Computed values

amorphous InGaZnO4, O atom (bonded to 1 In, 1 Ga and 1 Zn; 3.16 Å from the defect) at interstitial H (charge -1; as H on metal; nearest metals Zn at 1.6 Å, Zn at 1.7 Å, Ga at 2.5 Å, Ga at 2.8 Å and In at 3.5 Å)
functional: DFT-r2SCAN
remark: such values missed their lab check; a learned potential made the glass; usually not the lowest form at this charge; includes a lasting rearrangement of the glass
¹⁷O QCC (C_Q): 5.33 MHz
asymmetry parameter η of the electric field gradient tensor: 0.39